DFT results

r2SCAN run on Ga4 Ir1 Rh1 (I41/amd) finished: electrons per atom (filled shells, Ga 4p) = 1.9, band centre from the Fermi level (filled shells, Ga 4p) = -3.98 eV
r2SCAN run on O10 Te2 W1 Y2 (C2/c) finished: electrons per atom (filled shells, Te 5p) = 1.9, band centre from the valence band top (filled shells, Te 5p) = -4.25 eV, electrons per atom (filled shells, O 2p) = 4.9, band centre from the valence band top (filled shells, O 2p) = -2.69 eV